[harmonic transition-state theory on RPBE//rev-vdW-DF2] CH3CH2CHC* dissociation to CH3CHCHC* + H* at the (100) surface of iridium: log₁₀ of the forward rate constant kf (s⁻¹) at 200 °C = 5.8, log₁₀ of the forward rate constant kf (s⁻¹) at 300 °C = 7.0, log₁₀ of the forward rate constant kf (s⁻¹) at 400 °C = 7.8, lg(k_rev/s⁻¹) at 300 °C, site-normalised, unit coverages = 5.2
[harmonic transition-state theory on optB88-vdW//rev-vdW-DF2] reaction N2H4* → 2 NH2* on Ru(10-15) precovered with 1.2 dmbd per nm², 1.69 nm² cell, dmbd: 2,3-dimethylbutadiene (remark: the same calculation in rev-vdW-DF2 missed its lab check on clean surfaces' barriers): log₁₀ of the forward rate constant kf (s⁻¹) at 200 °C = 10.3, log₁₀ of the forward rate constant kf (s⁻¹) at 300 °C = 10.9, log₁₀ of the forward rate constant kf (s⁻¹) at 400 °C = 11.3, lg(k_rev/s⁻¹) at 300 °C, site-normalised, unit coverages = -13.0